tetragonal AgBa5 (space group P4/mmm), (110) facet, t_film = 8.8 Å; r2SCAN; calculated band gap: 0.00 eV